First-principles data

| Crystal | System | Theory | Remark | Result |
|---|---|---|---|---|
| AlH2(acac)* → AlH2* + acac* over the Al-terminated Ni2Al3(10-11) slab | acac: acetylacetonate | rev-vdW-DF2 | this method missed its lab check; the saddle has no imaginary mode on a rigid slab; the barrier may be far too high, as the path may not begin at the reactant's lowest pose | transition-state energy referenced to the vapor-phase reactant -2.18 eV |
| SiH3SiHSiH3–H bond-breaking step Si3H8* → SiH3SiHSiH3* + H* on Si-terminated t-WSi2(112) with 4.8 CH3 nm⁻² preadsorbed | slab area 1.24 × 10⁻¹⁴ cm² per cell | RPBE//rev-vdW-DF2 | the barrier may be too high, as the path starts above the reactants' lowest state; the surface itself rearranges; the layer rearranges into a higher form than its reference, and a lower one may exist | transition-state energy referenced to the vapor-phase reactant 2.45 eV; ΔEa,app (covered − clean), with gas-phase reference states 1.75 eV |